am-In2O3, O atom (bonded to 4 In; 3.08 Å from the defect) at interstitial H (charge -1; as H on metal; nearest metals In at 1.8 Å, In at 2.2 Å, In at 2.8 Å, In at 3.4 Å and In at 3.5 Å) / r2SCAN (remark: not checked against measurements; a learned potential made the glass; usually not the lowest form at this charge; without the cell's charged background, about 0.2 eV higher per unit of positive charge; with the core hole its sign may differ) / initial-state O 1s binding-energy shift (relative to its element's mean in the defect-free film) 0.21 eV / initial-state O 1s binding-energy shift (relative to the same atom without the defect) -0.06 eV
the reaction Al(C2H5)(Cp)* → Al(Cp)* + C2H5* on Al/Rh-terminated RhAl(110) / rev-vdW-DF2 (remark: this method missed its lab check) / activation barrier from the adsorbed reactant 1.10 eV